Simulation summary

## NO on Ru(0001) with 1.3 hfac nm⁻² preadsorbed, 1.59 nm² cell, hfac: hexafluoroacetylacetonate
rev-vdW-DF2 results
remark: this method missed its lab check on clean surfaces; the clean surface's cell may differ in width
change in adsorption energy from the clean surface (positive if weaker): -0.05 eV